Calculated properties

With MACE-MPA-0 (machine-learned potential), we obtain for L12 Fe3Pt [Pm-3m] (-1.2% biaxial strain in the (110) plane) (remark: without LO-TO splitting) a highest optical phonon frequency at Γ of 222 cm⁻¹.